{"formula": "Ru₄GeSi₃", "sg": "#123", "case": "As on the Ge site, 1/4 substitution", "xc": "r²SCAN", "density of states within about 0.4 eV of the Fermi energy [states/eV per atom]": 0.190}
{"formula": "FeSi₂", "sg": "#64", "case": "Pb on the Fe site (site 1 of 2), 1/8 substitution", "xc": "HSE", "calculated HOMO-LUMO gap [eV]": 0.000}